DFT results

MnAuGa (P6₃/mmc) by HSE (remark: doubtful) => formation energy -0.31 eV/atom
ZrGe (Cmcm) by PET-OMAD-S (machine-learned potential) (remark: without LO-TO splitting) => highest zone-center phonon 248 cm-1
CoMo₃ (Immm), +1% uniaxial strain along [001] by r²SCAN => longest distance from Co to its first shell of neighbours 3.129 Å
W₂Mo₂SSe₇ (P3m1) by rVV10 => volume 21.0 Å³/atom
SrCu₂SiS₄ (I4̄2m) by WC => hole mass (harmonic mean over directions) 0.588 m_e
TaNb₃Pt (Cmmm) by DFT-LDA => density of states within about 0.4 eV of the Fermi level 1.045 states/eV per atom
ScPtPdZn (I-4m2) by PET-OMat-S (machine-learned potential) => formation energy -0.89 eV/atom
AuNiSn (P4/nmm) by HSE => calculated band gap 0.00 eV